{"formula": "full-Heusler Sr₂AuBi(110)", "case": "film 13.9 angstroms in thickness", "xc": "r²SCAN", "calculated energy band gap [eV]": 0.37}
{"formula": "CaNiCN", "sg": "P4/nmm", "case": "(100) surface, 8.6 Å film", "xc": "r2SCAN+rVV10", "E_surf [J/m²]": 1.76}
{"formula": "Pb₂CdSnTe₄", "sg": "P4mm", "case": "neutral Cd monovacancy, cell size N_atoms = 32", "xc": "r2SCAN+SOC", "density of electronic states g(E) within roughly 0.4 eV on either side of the Fermi level [states/eV per atom]": 0.382}
{"formula": "ordered MoS₀.₆Se₁.₄", "sg": "Cm", "case": "two-dimensional (2D) nanosheet, 2-layer-thick film", "xc": "LDA", "remark": "doubtful", "electron affinity (EA) [eV]": 4.17}
{"formula": "YNbSn(100)", "sg": "P4/nmm", "case": "film 8.3 angstroms in thickness", "xc": "r²SCAN", "mean nearest-neighbor separation [angstrom]": 2.930, "film thickness measured between the outermost atomic centers [angstrom]": 6.702, "shortest interatomic contact [angstrom]": 2.806}
{"formula": "ScTiNi₄Al₂", "sg": "P4/mmm", "case": "Si incorporated on the Al sublattice (14-fold site), sublattice concentration 1/8", "xc": "GGA-PBEsol", "substitution energy [eV]": -0.18}
{"formula": "KBPO₄F", "sg": "Cc", "case": "neutral P monovacancy, cell size N_atoms = 48", "xc": "GW (G₀W₀@r2SCAN)", "calculated energy gap between occupied and unoccupied states [eV]": 4.265}
{"formula": "KLaO₂", "sg": "P6₃/mmc", "case": "neutral K monovacancy, 32-atom supercell, referenced to the pure elements", "xc": "AM05", "remark": "doubtful: it includes the strain energy of another functional's geometry", "defect formation enthalpy ΔH_f [eV]": 3.09}